Calculated properties

* anatase-phase TiO2(101) after fluorination, with 5.2 nm⁻² terminal F and 5.2 nm⁻² bridging F, etch step *TiF + HF(g) → *TiF-F + H (on 1 O), where F is shared with Ti (HF splitting its H-F bond), at a site with one Ti that starts bonded to O at 1.86, O at 1.93, O at 1.93, O at 1.96, O at 2.00 and F at 1.98 Å, 1.16 nm² cell: r²SCAN+rVV10 calculated energy gap Eg of the thin slab with its surface states prior to the reaction 2.93 eV, calculated thin-slab energy gap at the reaction saddle point, taking surface states into account 2.94 eV
* PtAl2 (space group Fm-3m), Co dopant on an Al site, element-rich limits at μi = μi(pure element) or where a vacancy formation energy reaches zero, other compounds neglected: r2SCAN (remark: not checked against measurements) solution energy of Co under Pt-rich conditions, relative to bulk Co 0.38 eV, solution energy of Co under Al-rich conditions, relative to bulk Co 1.83 eV
* gaseous Sn(hmds)(OH), name: (bis(trimethylsilyl)amido)(hydroxo)tin: G0W0@ωB97X-D3(BJ)//ωB97X-D3(BJ) electron binding energy of occupied level 1, numbered downward from the highest with degenerate levels taken together 8.8 eV
* amorphous In2O3, In atom (bonded to 6 O; 3.95 Å from the defect) at an O vacancy with one H 2.5 Å away (charge -1; as H on metal; the missing O was bonded to 3 In; the metals nearest to the vacant site are In at 1.7 Å, In at 2.0 Å, In at 2.5 Å, In at 3.3 Å and In at 4.0 Å): r2SCAN (remark: such values missed their lab check, which had only other elements; a learned potential made the glass; it may ionize in a larger cell; metals trap two of the electrons, and in HSE06 such forms are almost never as stable as charge +1) ¹¹⁵In C_Q -179 MHz, EFG asymmetry parameter η 0.60